crystal  theory  remark  n-type barrier height [eV]  p-type barrier height [eV]  experimental value
monoclinic Pd7Se2 (001) on tetragonal LaCuOS (001)  r²SCAN+rVV10 with HSE06 band edges  this method failed a lab check: a barrier's change between two metals on one substrate  1.91  0.949  -
monoclinic Nb2Se (100) on cubic AgSbF6 (110)  r²SCAN+rVV10 with HSE06 band edges  this method failed a lab check: a barrier's change between two metals on one substrate  0.364  2.97  -
Pmmn CuTe(001) on R-3m B(10-11)  r²SCAN+rVV10 with HSE06 band edges  this method failed a lab check: a barrier's change between two metals on one substrate  1.73  0.320  -
tetragonal TaO2 (100) on trigonal SnSe2 (0001)  r²SCAN+rVV10 with HSE06 band edges  this method failed a lab check: a barrier's change between two metals on one substrate  0.132  1.14  -
Sr on InGaAs2 (110)  r²SCAN with HSE06 band edges  this method failed a lab check: a barrier's change between two contacts on one III–V crystal; this method failed a lab check: a barrier's change between two nitrides or other such compounds on Si or Ge  -0.223  0.742  -
Os on BP (110)  r²SCAN with HSE06 band edges  this method failed a lab check: a barrier's change between two contacts on one III–V crystal; this method failed a lab check: a barrier's change between two nitrides or other such compounds on Si or Ge  1.18  0.770  -
face-centered cubic Au (111) on tetragonal CuAlSe2 (103)  r²SCAN+rVV10 with HSE06 band edges  this method failed a lab check: a barrier's change between two metals on one substrate  1.40  0.909  -
W on Ge (100)  r²SCAN with HSE06 band edges  -  0.660  -0.00712  W on Ge: Schottky barrier for electrons = 0.48 eV (300 K, n-type, highest reported value)